DFT results

tetragonal Mn2PtPdNi2 (P4/mmm) was studied in HSE06, where its calculated E_gap equals 0.00 eV.
orthorhombic Ni3Au2AgBi2 (Amm2) (constrained to the Ni3Au2AgSn2 lattice) was studied in OFR2, where its calculated E_gap equals 0.00 eV.